Q: What does r²SCAN give for barium hafnium selenide (Ba2HfSe4) (space group I4/mmm, #139) ((001) biaxial strain, ε = +1.5%)?
A: The energy relative to the unstrained cell is 4.760 meV/atom and the mean in-plane stress, positive in tension is 1.569 GPa.

Task: estimate the GGA-PBEsol result for BaHgSe2 (space group Amm2) (+2% uniaxial strain along [100]).
Answer: energy relative to the unstrained cell 1.852 meV/atom and uniaxial stress, positive in tension 0.980 GPa

Q: What does MACE-MPA-0 (machine-learned potential) give for Ba2LaTaO6 (space group R-3) (+1.2% biaxial strain in the (10-10) plane)?
A: The energy relative to the unstrained cell is 1.402 meV/atom and the mean in-plane stress, positive in tension is 1.823 GPa.

Q: What does AM05 give for layered hexagonal MoMgN2 ((10-10) biaxial strain, ε = -3%)?
A: The energy relative to the unstrained cell is 33.07 meV/atom and the mean in-plane stress, positive in tension is -19.30 GPa.

Task: estimate the r²SCAN result for cesium potassium palladium chloride (CsKPdCl4) (space group Pmmm, #47) ((001) biaxial strain, ε = +1.5%).
Answer: energy relative to the unstrained cell 1.211 meV/atom and mean in-plane stress, positive in tension 0.375 GPa

Task: estimate the PET-OMat-S (machine-learned potential) result for Sr2Mg2PdPtSi4 (space group C222) (+2.25% biaxial strain in the (100) plane, other dimensions held).
Answer: energy relative to the unstrained cell 11.02 meV/atom and mean in-plane stress, positive in tension 3.799 GPa

Q: What does PET-OMat-S (machine-learned potential) give for La2Ge2Se (space group R-3m, #166) (+0.75% [0001]/[11-20] shear strain)?
A: The energy relative to the unstrained cell is 0.190 meV/atom and the shear stress is 0.303 GPa.

Q: What does DFT-LDA give for beryllium oxide (BeO) (space group P4_2/mnm, #136) (+4.5% strain applied along the [100] axis)?
A: The energy relative to the unstrained cell is 11.91 meV/atom and the uniaxial stress, positive in tension is 12.72 GPa.